DFT results

| Formula | Symmetry | System | Functional | Remark | γ_surf [J m⁻²] |
|---|---|---|---|---|---|
| (100)-oriented WZnAl2 surface | I-4m2 | thickness t = 5.5 Å | r2SCAN | - | 2.43 |
| (100)-oriented ordered AlP0.5As0.5 surface | Pca2_1 | thickness t = 6.8 Å | SCAN | doubtful: it includes the strain energy of another functional's geometry | 0.44 |
| (010)-oriented Ti3VC2N2 surface | C2/m | thickness t = 7.5 Å | r2SCAN | - | 3.06 |
| (11-20)-oriented Zr2W2C3 surface | R-3m | thickness t = 7.8 Å | PET-OMat-S (machine-learned potential) | - | 2.75 |
| (001)-oriented LaRhGe2 surface | Cmcm | thickness t = 8.7 Å | PET-MAD-S 1.6 (machine-learned potential) | - | 1.07 |
| (110)-oriented LiNbOsSn surface | F-43m | thickness t = 8.9 Å | vdW-DF3-opt1 | doubtful: it includes the strain energy of another functional's geometry | 2.15 |
| (101)-oriented Nb5IrRh4 surface | P4/mmm | thickness t = 5.6 Å | PBEsol | - | 2.81 |
| (010)-oriented Na2HOBr surface | P2_1/m | thickness t = 3.7 Å | HISS+SOC | doubtful: it includes the strain energy of another functional's geometry | 0.25 |
| IrSbP | P21/c | (001) surface, 11.5 Å film | PET-OMat-S (machine-learned potential) | - | 1.16 |
| (110)-oriented Ti3TaRu2 surface | P4/mmm | thickness t = 6.5 Å | PBEsol | - | 2.62 |
| (100)-oriented SrCuGaN surface | P4/nmm | thickness t = 11.2 Å | HSE06 | doubtful: it includes the strain energy of another functional's geometry | 0.91 |
| (100)-oriented Ca2CdBi2 surface | Cmc2_1 | thickness t = 9.5 Å | LDA | doubtful: it includes the strain energy of another functional's geometry | 0.83 |
| (10-11)-oriented In3Se2 surface | R-3m | thickness t = 10.5 Å | r2SCAN+D4 | - | 0.54 |
| Co2NiAgAl4 | Cmmm | (100) surface, 12.1 Å film | HSE06 | doubtful: it includes the strain energy of another functional's geometry | 1.79 |
| CuCoS2 | R-3m | (11-20) surface, 8.3 Å film | r2SCAN+rVV10 | - | 1.03 |
| (100)-oriented BaPd2InGe surface | P4/nmm | thickness t = 9.0 Å | HSEsol | doubtful: it includes the strain energy of another functional's geometry | 0.85 |